Computed values

DFT-r2SCAN run on W self-diffusion along the Σ3 (111)[1-10] symmetric tilt grain boundary in bcc W (remark: this method missed its lab check) finished: Evf of W = 1.67 eV, formation energy E_f of the W self-interstitial defect = 1.10 eV